Cu₂InAlSe₃S in P1
functional: HSE06
ΔHf: -0.73 eV atom⁻¹